When the point defect O_i in β-silicon nitride (charge +1, spin 1/2, about C1 symmetry, nucleus: N with 3 Si at 1.70 to 1.75 Å, 3.29 Å from the atom with the most spin) is calculated with r2SCAN on HSE06 geometries (remark: in a test radical the isotropic part was over 25% off the all-electron value), the isotropic part of the nitrogen-14 hyperfine tensor is 5.18 MHz and the dipolar hyperfine coupling T of ¹⁴N (A∥ = A_iso + 2T) is 1.33 MHz.